First-principles data

PuInKCl5 (P-1, #2) by r2SCAN+rVV10 shifted to the HSE06 gap → long-wavelength index of refraction 1.74, ion-clamped dielectric constant 3.04, index of refraction at 589 nm 1.77, optical anisotropy Δn in the long-wavelength limit 0.021, birefringence Δn at 589 nm 0.021, ν_d 35